Calculations on a P dopant on a N site (PN) in wurtzite GaN (space group No. 186) (charge +1, spin 1/2, about C1 symmetry, nucleus: Ga with 3 N at 1.90 to 1.92 Å and 1 P at 2.29 Å, 2.29 Å from the atom with the most spin) with HSE06 (remark: the isotropic part lacks core polarization) yield a Fermi contact term for ⁶⁹Ga of -129 MHz and a ⁶⁹Ga anisotropic hyperfine parameter b (A∥ = a + 2b) of 29.3 MHz.